DFT results

According to mBEEF, PdCu5Sn2 in Pmm2 has a calculated band gap Eg of 0.00 eV.
According to mTASK, Cd3CaO4 in Cmmm has a calculated band gap Eg of 1.44 eV.
At the PBEsol level, W3Au in Pm-3n (-0.8% uniaxial strain along [111]) shows a strain energy per atom of 0.293 meV atom⁻¹ and a σ (uniaxial, tension positive) of -0.841 GPa.
According to r2SCAN, ordered In0.75Ga0.25As in I4/mmm (0.5 GPa) has an atomic volume of 21.9 Å³/atom.
According to HSE06, CuInSi2O6 in R3 (+1% biaxial strain in the (0001) plane) has a calculated band gap Eg of 2.14 eV.
At the HSE06+D3(BJ) level, As5P3 in P1 (P1 chemical order, 42% hetero-pairs) shows a calculated band gap Eg of 0.34 eV.
According to PET-MAD-S 1.6 (machine-learned potential), ordered Mo3As0.75P0.25 in Fm-3 has a lowest optical phonon frequency at Γ (imaginary shown as negative) of 83.61 cm⁻¹.
At the PET-MAD-S 1.6 (machine-learned potential) level, Y3CuAg2Sn3 in P-62m shows a bulk modulus of 77 GPa.
At the r2SCAN level, Ru2Ir9Co in P4/mmm (ε_biax = +0.5% in the (100) plane) shows a density of states N(E) averaged over approximately EF ± 0.4 eV of 0.905 states/eV per atom and a spin polarization around the Fermi energy of -2.48 %.
At the PBEsol level, C6H28N6S6Si2 in P-1 shows an atomic volume of 10.2 Å³/atom.
At the r2SCAN level, PbB2S4 in I422 shows a ΔEf of -0.56 eV per atom.
According to PBEsol, Sr2AgO2I in R-3m has a C33 of 83.57 GPa, a C44 of 14.76 GPa, an isotropic Poisson ratio (VRH) of 0.336, a vL (polycrystal) of 3.832 km/s, a transverse elastic wave velocity in the polycrystal of 1.905 km/s and a Debye temperature derived from elastic moduli of 220.0 K.